First-principles data

SrTcO₃ (C2/m), In_Tc defect, 1 of 6 replaced; DFT-PBEsol; substitution energy: 2.63 eV
monoclinic WO3 (P21/c), Re substituting for W (site 1 of 2), 1 in 8; hybrid DFT (HSE06); calculated gap between filled and empty levels: 0.000 eV
Pb2CdSn2S5 (C2/m), neutral S interstitial, 30-atom cell, from the pure elements; DFT (r2SCAN) (remark: doubtful: the reference from which the result counts may be unsound); formation energy: 0.82 eV
HfPt₃S₃Se₅ (Cm), Va_Se[0] defect (site 2 of 5), 24 atoms per supercell, pure elements as reference; rVV10 (remark: doubtful: it relaxed to a cell whose proportions differ from the given one's by over 8%); formation energy: 1.56 eV
(110)-oriented MgZrN₂ surface (I4₁/amd), 14.1 Å thin film; HISS; calculated band gap: 2.38 eV
Lu2SiO5 (P21/c); optB86b-vdW (remark: doubtful: it includes the strain energy of another functional's geometry); formation energy: -3.53 eV per atom
Na₂CuAs (Cmcm); DFT-PBEsol; shear modulus (Hill average): 20.12 GPa; Young's modulus (Hill average): 50.26 GPa; Poisson's ratio (Hill average): 0.249; longitudinal speed of sound in a polycrystal: 4.021 km/s; transverse speed of sound in a polycrystal: 2.325 km/s; elastic Debye temperature: 280.4 K
Ba₃Mg₄Au₄ (Immm); hybrid DFT (HSE06); density of states within about 0.4 eV of the Fermi level: 0.473 states/eV per atom